DFT results

Compound & Case & Method & Remark & A$_{iso}$(⁶⁹Ga) [MHz] & Smallest-magnitude principal value of the ⁶⁹Ga hyperfine tensor [MHz] & Intermediate-magnitude principal value of the ⁶⁹Ga hyperfine tensor [MHz] & Principal ⁶⁹Ga HFCC (largest in magnitude) [MHz] \\
\hline
amorphous InGaZnO4 of low density (4.75 g/cm³) & Ga atom (neighbours O at 1.79, 1.83 and 1.85 Å; nearest metal Ga at 2.90 Å; 1.86 Å from the defect) at an O vacancy (charge +1; the missing O was bonded to 2 Ga and 1 Zn; nearest metals Ga at 1.7 Å, Ga at 1.9 Å, Zn at 2.3 Å, Ga at 3.6 Å and In at 3.8 Å) & LAK on r2SCAN geometries & not checked against measurements; a learned potential made the glass; the isotropic part lacks core polarization; this form is never the stable one in HSE06 & 618 & 573 & 575 & 704 \\
Ga$_2$O$_3$ with an amorphous structure & Ga atom (neighbours O at 1.84, 1.89, 1.93, 2.03 and 2.07 Å; nearest metal Ga at 2.91 Å; 5.22 Å from the defect) at an O vacancy (charge +1; the missing O was bonded to 3 Ga; nearest metals Ga at 1.9 Å, Ga at 2.2 Å, Ga at 2.6 Å, Ga at 2.7 Å and Ga at 2.9 Å) & HSE06 on r2SCAN geometries & not checked against measurements; a learned potential made the glass; this method's Ga and In couplings were 30 to 70% too small in two measured radicals; the isotropic part lacks core polarization; this form is never the stable one in HSE06 & 42.3 & 41.2 & 41.4 & 44.2 \\